Simulation summary

When a C atom (in C3H9O3Si; bonded to 2 H, O and Si) of the adsorbed product of the step O-SiMe3* + O3 → O-SiMe2(CH2-OOOH)* (earlier: SiMe3(NMe2) binds at O-H and loses NMe2 as HNMe2) on OH-terminated α-cristobalite SiO2(101) bearing 4.9 single Si–OH groups per square nanometer (at a coverage of 0.61/nm²) is calculated with r2SCAN ΔSCF on r2SCAN+rVV10 geometries (remark: its lab check passed, but had no case like this; the product may have lower forms), the C 1s core-electron binding energy (CEBE) from the adsorbate-free substrate's vacuum level on a scale anchored to one measured line is 291.35 eV.
We ran PBEsol ΔSCF on r2SCAN+rVV10 geometries on a C atom (in CO; bonded to O, and to 3 Mo of the surface) of the adsorbed product of the step CoCp(CO)2 → Co(C5H5)(CO)* + CO* on clean Mo(110) surface (at a coverage of 0.89/nm²) (remark: its lab check passed, but had no case like this; the product may have lower forms) and found that its C 1s BE (vs. EF, one-point calibration to experiment) is 284.75 eV.
When a C atom (bonded to H and N) of gaseous hydrogen cyanide (HCN) (free gas-phase molecule) is calculated with PBEsol ΔSCF on r2SCAN+rVV10 geometries, the binding energy Eb of the carbon 1s level with respect to the vacuum level on a scale anchored to one measured peak is 293.56 eV and the C 1s chemical shift referenced to the carbon atom bonded to 4 H in the free CH4 molecule is 2.72 eV.
When a C atom (in C6H19N2Si, which has no bond to the surface; bonded to 3 H and N; C-N 1.46 Å) of reacted SiMe2(NMe2)2 (turned into C6H19N2Si (with H from the slab, with no bond to the surface)) on Ru(0001), with a full layer of H in fcc hollows (coverage 0.99 per nm²) is calculated with r2SCAN ΔSCF on r2SCAN+rVV10 geometries (remark: its lab check passed, but had no case like this; other products may be lower; the hole is probably overscreened in this small cell; a charge-transfer final state, so the main line may lie higher), the C 1s BE (vs. EF, one-point calibration to experiment) is 286.62 eV.
We ran HSE06 ΔSCF on r2SCAN+rVV10 geometries on a C atom (bonded to 3 H and Zn; one of 2 alike) of gaseous dimethylzinc (ZnMe2) (isolated molecule) (remark: its lab check passed, but lacked some of these elements) and found that its binding energy Eb of the carbon 1s level with respect to the vacuum level on a scale anchored to one measured peak is 289.55 eV and its C 1s chemical shift referenced to the carbon atom bonded to 4 H in the free CH4 molecule is -1.29 eV.
When a C atom (in C4F6; bonded to 2 F and C, and to Ge of the surface) of reacted hexafluorobutadiene (inserted into a surface Ge-Si bond) on (2×1)-reconstructed Si0.5Ge0.5(100) with each dimer atom capped by a single H (at a coverage of 0.82/nm²) is calculated with PBEsol ΔSCF on r2SCAN+rVV10 geometries (remark: its lab check passed, but had no case like this; one random arrangement of the alloy; other products may be lower), the C 1s core-electron binding energy (CEBE) from the adsorbate-free substrate's vacuum level on a scale anchored to one measured line is 293.41 eV.
We ran PBEsol ΔSCF on r2SCAN+rVV10 geometries on a C atom (in C5H7O2; bonded to H and 2 C) of reacted acetylacetone (enol) (split into C5H7O2 (on Hf) and H (on O)) on bare monoclinic HfO2(-111) (coverage 0.76 per nm²) (remark: its lab check passed, but had no case like this; other products may be lower) and found that its C 1s core-electron binding energy (CEBE) from the adsorbate-free substrate's vacuum level on a scale anchored to one measured line is 289.64 eV.
When a C atom (in CH3; bonded to 3 H, and to Ir of the surface; one of 2 alike) of reacted InMe3 (split into CH3In (on Ir) and 2 × CH3 (on Ir)) on clean Ir(111) surface (at a coverage of 0.98/nm²) is calculated with RPBE ΔSCF on r2SCAN+rVV10 geometries (remark: its lab check passed, but had no case like this; other products may be lower), the C 1s BE (vs. EF, one-point calibration to experiment) is 282.84 eV.